DFT results

According to GGA-PBEsol, CrBi11F36 (space group C2) has a calculated E_g^dir of 1.61 eV.